With r²SCAN, we obtain for the (100) surface of KAgTa2Si4O14 in P21 an E_surf of 1.05 J/m2.
Calculations on TiOsSi6 in R-3 with r²SCAN yield a magnetic moment of 0.00 μB per atom.
Calculations on Ta6InSb in Pm-3 with PBEsol yield a theoretical band gap of 0.00 eV.
With rev-vdW-DF2, we obtain for Bi2Sb2C3H6Te5Cl2 in P1 a mass density of 5.21 g/cm³ and an E_hull (compound itself excluded from the hull) of 27 meV atom⁻¹.
Calculations on GeSiH3 in P-3 with r²SCAN+rVV10 yield an E_form of 0.05 eV per atom.
With phonons at Γ and the response to a field (r²SCAN), we obtain for Cu2ZnSiSe3S in Cm a static dielectric constant εs (AMSET input) of 10.3 and an effective polar optical phonon energy ħω_po of 30 meV.
Calculations on the (001) surface of Sc3Hf4N8 in C2/m with r²SCAN yield an E_surf of 1.36 J/m2.
With r²SCAN, we obtain for MgV2Co3Sb3 in Imm2 an E_form of -0.28 eV per atom.
Calculations on MgHBr in C2/m with r²SCAN+rVV10 yield a magnetic moment of 0.00 μB per atom.
With HSE06+D3, we obtain for AgBiO2 in Pca21 a magnetic moment of 0.00 μB per atom.
With r²SCAN, from the optical spectrum, we obtain for Na5Cd12In12 in I-43m a Drude plasma frequency of 3.25 eV.
With r²SCAN, we obtain for the (001) surface of Na2AgAl4Si2 in I4/mmm an E_vac − EF of 2.23 eV.
Calculations on In2Ga2SiTe4 in C2 with r²SCAN+rVV10 yield a mass density of 5.37 g/cm³, an E_hull (compound itself excluded from the hull) of 48 meV atom⁻¹ and a cohesive energy per atom of 3.24 eV per atom.
With r²SCAN with independent particles and HSE06's gap, where absorption reaches 1 per μm, we obtain for Si13F42 in Pm a photon energy at which the absorption coefficient reaches 1 μm⁻¹ of 3.13 eV.
Calculations on α-B2O3 in P3121 with DD-RSH-CAM yield a theoretical smallest vertical gap relative to the band gap Eg, both from DD-RSH-CAM of 0.27 eV.
With HSE06, we obtain for Te2O5 in Pna21 a theoretical band gap of 3.24 eV.
With r²SCAN+U, we obtain for NbMn2P12 in C2/c a lowest optical phonon frequency of 149 1/cm.
With r²SCAN, we obtain for LaThRu2As2O2 in P4mm an α²F-weighted log-average phonon energy from r2SCAN of 17.1 meV and an electron–phonon coupling constant times mean square phonon energy in r2SCAN of 102 meV².
With r²SCAN, of the electrons alone, at long wavelengths, we obtain for LiSrAsO4 in P63 a double refraction of 0.019 and an index of refraction (n) of 1.686.
With r²SCAN+rVV10, we obtain for VWReB6 in R-3m a mass density of 10.38 g/cm³, an E_hull (compound itself excluded from the hull) of 18 meV atom⁻¹, a cohesive energy per atom of 7.09 eV per atom and a density of states at the Fermi level of 0.29 per eV per atom.
With r²SCAN, we obtain for the (411) surface of Nb4WSi3 in I4/mcm an E_vac − EF of 4.16 eV.
Calculations on NiMn2N3 in Immm with r²SCAN yield an average volume per atom of 8.9 Å^3/atom.
Calculations on the (130) surface of CaTm5MgS8 in Cmc21 with r²SCAN yield an E_surf of 0.69 J/m2.
Calculations on CaY4ReIr2AlH24 in P3m1 with Meep, on r²SCAN with the gap of HSE06 yield a wire-grid extinction ratio (ER) at λ = 193 nm of 38.8 dB and a wire-grid polarizer transmittance at 193 nm of 26 %.
With r²SCAN+rVV10, we obtain for MgSb2Te4 in R-3m an average volume per atom of 31.2 Å^3/atom.
Calculations on Mg8Ni3O12 in P3112 with r²SCAN+U yield a bulk modulus B0 of 157 GPa.
Calculations on the (112) surface of Sr4Al6WO16 in I-4 with r²SCAN yield an E_surf of 1.16 J/m2.
Calculations on Li2GeAs2 in Fdd2 with r²SCAN+rVV10 yield a magnetic moment of 0.00 μB per atom.
Calculations on BaBe8As2P4 in Immm with r²SCAN+rVV10 yield a magnetic moment of 0.00 μB per atom.
Calculations on Y2W3O12 in P-1 (gap: HSE06, wavelength: 420, thickness: 500) with r²SCAN with independent particles and HSE06's gap, at long wavelengths yield a static refractive index in the independent-particle approximation of 1.85 and an IPA birefringence Δn(0) in the static limit of 0.054.
With HSE06, we obtain for spinel Ni2GeO4 (temperature: 300) (remark: without scattering by spins) a lattice thermal conductivity along the most conductive direction at 300 K from the Boltzmann transport equation with HSE06 of 33.67 W m⁻¹ K⁻¹, a direction-averaged LTC in the isotopically pure limit at 300 K (phonon BTE at the HSE06 level) of 34.73 W m⁻¹ K⁻¹, a lattice thermal conductivity along the a axis at 300 K from the Boltzmann transport equation with HSE06 of 33.67 W m⁻¹ K⁻¹, a κph,b (300 K, HSE06 BTE) of 33.67 W m⁻¹ K⁻¹ and a c-axis κl at T = 300 K obtained by solving the BTE at the HSE06 level of 33.67 W m⁻¹ K⁻¹.
Calculations on CaEuB12O8N8 in C2 with HSE06 (remark: the magnetic order is undecided) yield a magnetic moment of 0.23 μB per atom.